DFT results

SevenNet-0 (machine-learned potential) gives pyrite-type magnesium peroxide (remark: without LO-TO splitting) a maximum zone-center phonon frequency (no LO-TO splitting) of 741 cm-1.

HSE06 gives ordered CdS$_{0.8}$Se$_{0.2}$ in R3m (8 GPa) (remark: without LO-TO splitting) a maximum zone-center phonon frequency (no LO-TO splitting) of 339 cm-1.